Simulation summary

| Formula | Space group | Method | Result |
|---|---|---|---|
| BaCaMg<sub>2</sub>In<sub>2</sub> | P-3m1, #164 | LDA | density of electronic states g(E) within roughly 0.2 eV on either side of the Fermi level 0.638 states/eV per atom |
| cubic Laves phase SrPd<sub>2</sub> | Fd-3m, #227 | MS-PBEl | density of electronic states g(E) within roughly 0.2 eV on either side of the Fermi level 0.468 states/eV per atom |
| MoAgPt | I4mm | vdW-DF-cx | density of electronic states g(E) within roughly 0.2 eV on either side of the Fermi level 0.586 states/eV per atom; ⟨v<sub>F</sub>⟩ 5.223 10⁵ m/s |
| TiIn | P4/mmm, #123 | mBEEF | density of electronic states g(E) within roughly 0.2 eV on either side of the Fermi level 0.694 states/eV per atom; ⟨v<sub>F</sub>⟩ 4.141 10⁵ m/s |